Computed values

clean Si(001)-2×1, band of the symmetric B-H stretch of BH2 bonded to two Ge (one mode per cell) at the reacting site after the step BH3(g) → BH2* + H* (at the two atoms of one dimer (bare Ge and bare Ge)), 2.4 nm² cell | r2SCAN+rVV10 (remark: the product may have lower forms) | harmonic frequency: 2514 cm^-1 | anharmonic vibrational frequency in the Morse approximation: 2411 cm^-1 | harmonic frequency with H replaced by D: 1815 cm^-1
alpha-quartz SiO2, carbon–hafnium defect pair (C_Si–Hf_Si), charge 0, C1 symmetry, local vibrational mode: the 2nd highest of 5, in a phonon gap | PBEsol at r2SCAN's lattice (remark: its lab check passed, but had no case like this; the structure may be metastable in r2SCAN) | harmonic vibrational frequency: 995 cm^-1